1. Zn2MoO4(SeO3) (P21): r2SCAN shifted to the HSE06 gap index of refraction along b at a wavelength of 589 nm 1.97, 589 nm refractive index for polarization 30° off the c-axis 1.97, 589 nm refractive index along an indicatrix axis inclined at 22° to a 1.99
2. orthorhombic Lu₂PuO₆ (Immm): r2SCAN shifted to the HSE06 gap refractive index for 589 nm light polarised parallel to the a-axis 2.79, index of refraction along b at a wavelength of 589 nm 2.77, refractive index for 589 nm light polarised parallel to the c-axis 3.08
3. triclinic CaLa₂CoO₆ (P1̄): r2SCAN+U shifted to the HSE06 gap 589 nm refractive index for polarization 33° off the c-axis 2.32, 589 nm refractive index for polarization 58° off the c-axis 2.38, 589 nm refractive index along an indicatrix axis inclined at 56° to a 2.39
4. triclinic C₁₄H₁₄CdCl₂N₂O₄ (P1̄): r2SCAN+rVV10 shifted to the HSE06 gap refractive index for 589 nm light polarised at an angle of 27° to the b-axis 1.59, 589 nm refractive index along an indicatrix axis inclined at 21° to a 1.89, 589 nm refractive index for polarization 25° off the c-axis 2.07
5. monoclinic ZrTi₂O₆ (Cm): r2SCAN shifted to the HSE06 gap refractive index for 589 nm light polarised parallel to the c-axis 2.22, index of refraction along b at a wavelength of 589 nm 2.28, refractive index along a* (λ = 589 nm) 2.30
6. C16H16F3NO4 (P-1): r2SCAN+rVV10 shifted to the HSE06 gap refractive index along a* (λ = 589 nm) 1.57, refractive index at 589 nm nearly normal to the ac plane 1.76, 589 nm refractive index for polarization 3° off the c-axis 1.85
7. trigonal Sn₂As₂Te₅ (P3̄m1): r2SCAN+rVV10 shifted to the HSE06 gap refractive index at 589 nm (E ⊥ c) 4.22, refractive index for 589 nm light polarised parallel to the c-axis 4.51
8. W3MoSe4S4 (P-6m2): r2SCAN+rVV10 shifted to the HSE06 gap refractive index at 589 nm (E ⊥ c) 4.67, refractive index for 589 nm light polarised parallel to the c-axis 3.26
9. orthorhombic SrMn₂CrF₈ (Cmmm): r2SCAN+U shifted to the HSE06 gap refractive index for 589 nm light polarised parallel to the a-axis 1.48, index of refraction along b at a wavelength of 589 nm 1.48, refractive index for 589 nm light polarised parallel to the c-axis 1.51
10. Sr2Mn(CO3)F5 (P21/c): r2SCAN+U shifted to the HSE06 gap index of refraction along b at a wavelength of 589 nm 1.51, 589 nm refractive index for polarization 32° off the c-axis 1.58, 589 nm refractive index along an indicatrix axis inclined at 49° to a 1.70
11. monoclinic Sr₂YAgS₄ (P2/m): r2SCAN shifted to the HSE06 gap 589 nm refractive index along an indicatrix axis inclined at 37° to a 2.37, index of refraction along b at a wavelength of 589 nm 2.41, 589 nm refractive index for polarization 18° off the c-axis 2.44
12. orthorhombic TlSO₂Br (Pmmn): r2SCAN+rVV10 shifted to the HSE06 gap refractive index for 589 nm light polarised parallel to the a-axis 2.93, index of refraction along b at a wavelength of 589 nm 2.17, refractive index for 589 nm light polarised parallel to the c-axis 2.06
13. tetragonal PbCo₂V₂O₈ (I4₁cd): r2SCAN+U shifted to the HSE06 gap refractive index at 589 nm (E ⊥ c) 2.35, refractive index for 589 nm light polarised parallel to the c-axis 2.32
14. monoclinic AgInO(SO₄) (C2/c): r2SCAN shifted to the HSE06 gap n(589 nm) nearly ⊥ bc 1.76, 589 nm refractive index for polarization 4° off the c-axis 1.82, index of refraction along b at a wavelength of 589 nm 1.83
15. triclinic C₁₄H₁₄B₂N₂NiO₈S₄ (P1̄): r2SCAN+rVV10 shifted to the HSE06 gap refractive index for 589 nm light polarised at an angle of 48° to the b-axis 1.84, 589 nm refractive index along an indicatrix axis inclined at 41° to a 2.10, refractive index for 589 nm light polarised at an angle of 43° to the b-axis 2.52
16. orthorhombic YCuSnTe₃ (Cmcm): r2SCAN+rVV10 shifted to the HSE06 gap refractive index for 589 nm light polarised parallel to the a-axis 5.55, index of refraction along b at a wavelength of 589 nm 5.00, refractive index for 589 nm light polarised parallel to the c-axis 4.79
17. triclinic C₈H₁₁N₃O₆S (P1̄): r2SCAN+rVV10 shifted to the HSE06 gap 589 nm refractive index along an indicatrix axis inclined at 28° to a 1.56, refractive index approximately perpendicular to (001) at a wavelength of 589 nm 1.81, index of refraction along b at a wavelength of 589 nm 1.84
18. monoclinic BaSr(CN₂)Br₂ (Cm): r2SCAN shifted to the HSE06 gap index of refraction along b at a wavelength of 589 nm 1.75, 589 nm refractive index for polarization 22° off the c-axis 1.76, 589 nm refractive index along an indicatrix axis inclined at 15° to a 2.00
19. PdZrF6 (P-31c): r2SCAN shifted to the HSE06 gap refractive index at 589 nm (E ⊥ c) 1.59, refractive index for 589 nm light polarised parallel to the c-axis 1.62
20. monoclinic bismuth selenite (P2₁/c): r2SCAN shifted to the HSE06 gap refractive index approximately perpendicular to (001) at a wavelength of 589 nm 2.08, 589 nm refractive index along an indicatrix axis inclined at 5° to a 2.10, index of refraction along b at a wavelength of 589 nm 2.11
21. trigonal RaRe₂O₈ (P3̄m1): r2SCAN+rVV10 shifted to the HSE06 gap refractive index at 589 nm (E ⊥ c) 1.92, refractive index for 589 nm light polarised parallel to the c-axis 1.91
22. orthorhombic CuP₃O₉ (P2₁2₁2₁): r2SCAN shifted to the HSE06 gap refractive index for 589 nm light polarised parallel to the a-axis 2.10, index of refraction along b at a wavelength of 589 nm 2.10, refractive index for 589 nm light polarised parallel to the c-axis 2.13
23. triclinic Dy₄Zr₃O₁₂ (P1̄): r2SCAN shifted to the HSE06 gap 589 nm refractive index for polarization 42° off the c-axis 2.00, refractive index for 589 nm light polarised at an angle of 44° to the b-axis 2.03, refractive index for 589 nm light polarised at an angle of 46° to the b-axis 2.04
24. K3GeSe3 (C2/m): r2SCAN+rVV10 shifted to the HSE06 gap 589 nm refractive index along an indicatrix axis inclined at 49° to a 2.22, index of refraction along b at a wavelength of 589 nm 2.24, 589 nm refractive index for polarization 23° off the c-axis 2.25
25. triclinic C₁₂H₂₈O₄P₂S₄ (P1̄): r2SCAN+rVV10 shifted to the HSE06 gap 589 nm refractive index for polarization 49° off the c-axis 1.64, refractive index along a* (λ = 589 nm) 1.66, 589 nm refractive index for polarization 41° off the c-axis 1.89
26. rhombohedral RbNaCd₂Br₆ (R3): r2SCAN+rVV10 shifted to the HSE06 gap refractive index at 589 nm (E ⊥ c) 1.97, refractive index for 589 nm light polarised parallel to the c-axis 1.98
27. monoclinic CeHCl₅ (C2/c): r2SCAN+rVV10 shifted to the HSE06 gap n(589 nm) nearly ⊥ bc 1.86, index of refraction along b at a wavelength of 589 nm 2.01, 589 nm refractive index for polarization 3° off the c-axis 2.13
28. triclinic La₂SiO₄I₂ (P1̄): r2SCAN+rVV10 shifted to the HSE06 gap 589 nm refractive index for polarization 54° off the c-axis 1.99, refractive index for 589 nm light polarised at an angle of 34° to the b-axis 2.03, refractive index for 589 nm light polarised parallel to the a-axis 2.04
29. monoclinic BaSr₂RhO₆ (P2₁/c): r2SCAN shifted to the HSE06 gap 589 nm refractive index along an indicatrix axis inclined at 9° to a 3.22, index of refraction along b at a wavelength of 589 nm 3.11, refractive index approximately perpendicular to (001) at a wavelength of 589 nm 3.75
30. rhombohedral SrMgSe₂ (R3̄m): r2SCAN+rVV10 shifted to the HSE06 gap refractive index at 589 nm (E ⊥ c) 2.45, refractive index for 589 nm light polarised parallel to the c-axis 2.48
31. monoclinic MgV₄O₈ (Cm): r2SCAN+U shifted to the HSE06 gap refractive index for 589 nm light polarised parallel to the c-axis 2.85, index of refraction along b at a wavelength of 589 nm 3.27, refractive index along a* (λ = 589 nm) 3.79
32. monoclinic HfTaO₃N (P2₁): r2SCAN shifted to the HSE06 gap 589 nm refractive index for polarization 20° off the c-axis 2.37, 589 nm refractive index along an indicatrix axis inclined at 11° to a 2.42, index of refraction along b at a wavelength of 589 nm 2.49